First-principles data

According to r²SCAN+rVV10, Y-doped polar orthorhombic HfO2 (Pca2₁) with Y on 6.25% of cation sites and charge-compensating vacancies on 1.56% of O sites (in-plane cell vectors of the polar phase's (001) plane scaled by -1% biaxial strain, own orientation of lowest energy, one special quasi-random Hf30Y2O63 cell) (remark: not checked against measurements) has an energy relative to the polar Pca21 film of 0.0 meV per formula unit.

At the r²SCAN level, Ga-doped polar orthorhombic ZrO2 (Pca2₁) with Ga on 12.5% of cation sites and charge-compensating vacancies on 3.12% of O sites (in-plane cell vectors of the polar phase's (111) plane scaled by +2% biaxial strain, own orientation of lowest energy, one special quasi-random Zr28Ga4O62 cell) (remark: not checked against measurements; the polar phase is strongly distorted; the best-oriented polar phase is strongly distorted) shows an energy relative to the polar Pca21 film of -1.5 meV per formula unit.

At the LDA level, Sc-doped polar orthorhombic Hf0.5Zr0.5O2 (Pca2₁) with Sc on 12.5% of cation sites and charge-compensating vacancies on 3.12% of O sites (in-plane cell vectors of the polar phase's (001) plane scaled by -2% biaxial strain, own orientation of lowest energy, one special quasi-random Hf14Zr14Sc4O62 cell) (remark: not checked against measurements; the polar phase is strongly distorted) shows an energy relative to the polar Pca21 film of -25.0 meV per formula unit.